LaCo2GeSb (P4/nmm, #129), in the LaAg2GeSb lattice by DFT-PBEsol => DOS within ~0.2 eV of E_F 1.069 states/eV per atom, spin polarization ratio near the Fermi energy 5.68 %, highest spin moment of any atom 0.888 μ_B